DFT results

| compound | case | theory | remark | energy of molecular adsorption, with negative values meaning bound [eV] |
|---|---|---|---|---|
| clean W(110) | MoF6 adsorbed on a full inhibitor layer of 3-hexyne (bound by hexyne → C6H9* + ½ H2; 3.4 per nm²), 1.48 nm² cell | rev-vdW-DF2//r2SCAN+rVV10 | not checked against measurements; the adsorbed precursor is ionized, so this holds only at about one per cell | -1.10 |
| amorphous SiO2 with 4.1 OH per 100 Å² of surface | bis(2,4-dimethylpentadienyl)ruthenium adsorbed on a full inhibitor layer of bis(dimethylamino)dimethylsilane (bound by SiMe2(NMe2)2 + H* → SiC4H12N* + C2H7N; 2.1 per nm²), 1.45 nm² cell | r2SCAN+rVV10 | not checked against measurements; one patch of a glass that a learned potential made; the slab has a lower form | -0.87 |
| amorphous Al2O3 with 7.2 OH per 100 Å² of surface | Mo(CO)6 adsorbed on a full inhibitor layer of hexanethiol (bound by HexSH + OH* → C6H13S* + H2O; 4.5 per nm²), 1.11 nm² cell | optB88-vdW//r2SCAN+rVV10 | not checked against measurements; one patch of a glass that a learned potential made; the slab has a lower form | -0.63 |
| amorphous HfO2 with 6.7 OH per 100 Å² of surface | tetrakis(dimethylamido)hafnium adsorbed on a full inhibitor layer of butylamine (bound by BuNH2 + OH* → C4H10N* + H2O; 4.2 per nm²), less one molecule per cell,, 1.19 nm² cell | optB88-vdW//r2SCAN+rVV10 | not checked against measurements; one patch of a glass that a learned potential made; the adsorbed precursor has a lower state, perhaps behind a barrier | -1.13 |